First-principles data

1. tetragonal ZnSbBiS (P4/nmm), at 3 GPa: DFT-r2SCAN density of states within about 0.2 eV of the Fermi level 0.122 states/eV per atom
2. WGeSi (Cmmm), +1.2% biaxial strain in the (001) plane: DFT-PBEsol density of states within about 0.2 eV of the Fermi level 0.220 states/eV per atom
3. orthorhombic BiSbSeTe₂ (Imm2): DFT-r2SCAN density of states within about 0.2 eV of the Fermi level 0.610 states/eV per atom
4. cubic Ta-Cu compound TaCu₂ (Fd3̄m): DFT-PBE density of states within about 0.2 eV of the Fermi level 1.819 states/eV per atom
5. tetragonal Sc-V-Ni compound ScVNi₂ (P4/mmm): DFT-PBEsol density of states within about 0.2 eV of the Fermi level 1.269 states/eV per atom, mean Fermi velocity 2.343 10⁵ m/s
6. tetragonal W-Ni compound WNi (P4/mmm), -1.2% biaxial strain in the (001) plane: DFT-r2SCAN (remark: doubtful: the average over energy may be far from the value at the Fermi level itself, and can even change the other way) density of states within about 0.2 eV of the Fermi level 0.960 states/eV per atom
7. CuGaS2 (P4/mmm), -2.4% uniaxial strain along [001]: LDA (VWN) density of states within about 0.2 eV of the Fermi level 0.363 states/eV per atom, mean Fermi velocity 7.158 10⁵ m/s
8. rhombohedral HfTiCSi (R3m), +3% biaxial strain in the (0001) plane: DFT-r2SCAN density of states within about 0.2 eV of the Fermi level 0.435 states/eV per atom, mean Fermi velocity 4.760 10⁵ m/s, mean in-plane stress, positive in tension 6.919 GPa
9. orthorhombic indium gallium selenide In₃GaSe₄ (Cmmm): DFT (LDA) density of states within about 0.2 eV of the Fermi level 0.379 states/eV per atom
10. B2 PdCu: DFT-r2SCAN (remark: doubtful) density of states within about 0.2 eV of the Fermi level 0.573 states/eV per atom
11. orthorhombic Ti-Mo-Co compound TiMoCo (Ima2): PW91 density of states within about 0.2 eV of the Fermi level 1.040 states/eV per atom
12. trigonal tin zirconium tungsten sulfide SnZrWS₆ (P3m1): r2SCAN+rVV10 density of states within about 0.2 eV of the Fermi level 0.210 states/eV per atom
13. orthorhombic Ti-Mo compound TiMo₃ (Cmmm), on the lattice of WMo3: DFT-PBEsol density of states within about 0.2 eV of the Fermi level 0.872 states/eV per atom, mean Fermi velocity 4.496 10⁵ m/s
14. orthorhombic tantalum iridium oxide TaIrO₄ (Cmmm): revPBE density of states within about 0.2 eV of the Fermi level 0.251 states/eV per atom, shear modulus (Hill average) 70.35 GPa, Young's modulus (Hill average) 192.5 GPa, Poisson's ratio (Hill average) 0.368, longitudinal speed of sound in a polycrystal 5.695 km/s, transverse speed of sound in a polycrystal 2.602 km/s
15. Zn3CTe (Pmmm): DFT-PBE density of states within about 0.2 eV of the Fermi level 0.210 states/eV per atom
16. tetragonal Ba-Zn-Ga compound BaZn₂Ga₂ (P4/nmm): rSCAN density of states within about 0.2 eV of the Fermi level 0.436 states/eV per atom
17. tetragonal strontium tin niobium oxide Sr₂SnNbO₆ (P4/mmm), at 9 GPa: SCAN density of states within about 0.2 eV of the Fermi level 0.307 states/eV per atom
18. RuPt (P-6m2), +3% biaxial strain in the (11-20) plane: WC density of states within about 0.2 eV of the Fermi level 1.531 states/eV per atom, mean Fermi velocity 3.408 10⁵ m/s
19. D023-ZrGa₃ (I4/mmm): rSCAN density of states within about 0.2 eV of the Fermi level 0.216 states/eV per atom
20. trigonal Hf₂S₂SeTe (P3m1): optB88-vdW density of states within about 0.2 eV of the Fermi level 0.180 states/eV per atom
21. Zr2TiPtSi4 (Pm): DFT-r2SCAN density of states within about 0.2 eV of the Fermi level 0.441 states/eV per atom
22. orthorhombic magnesium cobalt nickel carbide Mg₂Co₃Ni₃C₂ (Pmmm): DFT (LDA) density of states within about 0.2 eV of the Fermi level 0.551 states/eV per atom
23. tetragonal Zn-Pb-Al compound ZnPbAl (P4mm): revTPSS (remark: doubtful) density of states within about 0.2 eV of the Fermi level 0.442 states/eV per atom, mean Fermi velocity 10.01 10⁵ m/s
24. HfZr3Si4 (Pmm2): DFT (LDA) density of states within about 0.2 eV of the Fermi level 0.423 states/eV per atom
25. orthorhombic barium iron vanadium oxide Ba₂FeVO₆ (Pmm2): DFT-PBEsol density of states within about 0.2 eV of the Fermi level 0.268 states/eV per atom, spin polarisation near the Fermi level -39.75 %, largest spin moment on one atom 2.911 μB
26. rhombohedral Hf₃ZrCN₃ (R3m): DFT (LDA) density of states within about 0.2 eV of the Fermi level 0.275 states/eV per atom
27. rhombohedral chromium molybdenum nitride CrMoN₂ (R3̄m): DFT-PBEsol (remark: not the ground state) density of states within about 0.2 eV of the Fermi level 0.556 states/eV per atom, spin polarisation near the Fermi level 39.96 %, largest spin moment on one atom 2.821 μB
28. orthorhombic NiGe (Pnma), +1.6% uniaxial strain along [100], other dimensions held: DFT-PBEsol density of states within about 0.2 eV of the Fermi level 0.303 states/eV per atom, energy relative to the unstrained cell 2.089 meV/atom, uniaxial stress, positive in tension 3.728 GPa
29. hexagonal Sn₂CS (P6₃/mmc): DFT-PBEsol density of states within about 0.2 eV of the Fermi level 0.317 states/eV per atom
30. cubic Ti-In compound TiIn (Pm3̄m), on the lattice of HfIn: DFT-r2SCAN density of states within about 0.2 eV of the Fermi level 1.061 states/eV per atom, spin polarisation near the Fermi level 50.86 %, largest spin moment on one atom 0.894 μB
31. tetragonal barium manganese chromium oxide Ba₂MnCrO₆ (P4/mmm): revPBE density of states within about 0.2 eV of the Fermi level 0.452 states/eV per atom, spin polarisation near the Fermi level 99.94 %, largest spin moment on one atom 2.972 μB
32. orthorhombic zirconium titanium silicide ZrTiSi₂ (Pmm2), at 5 GPa: DFT (LDA) density of states within about 0.2 eV of the Fermi level 0.490 states/eV per atom, mean Fermi velocity 4.978 10⁵ m/s